Computed values

Within r2SCAN, ZrAgCd₂ (No. 123) (same cell size and shape as ZrAgIn₂) is found to have a density of states N(E) averaged over approximately EF ± 0.2 eV of 0.963 states/eV per atom, a mean magnitude of the group velocity on the Fermi surface of 3.633 10⁵ m/s, a Drude ħω_p (rms average over x, y and z) of 4.653 eV, a basal-plane Drude plasma energy ħω_p of 4.516 eV, an ωp ∥ c of 4.915 eV and an orientation-averaged ρλ product of 10.09 10⁻¹⁶ Ω m².

HfNi₂Si₂ (No. 139) (under an applied pressure of 15 GPa) was studied in r2SCAN-L, where its density of states N(E) averaged over approximately EF ± 0.2 eV equals 0.518 states/eV per atom.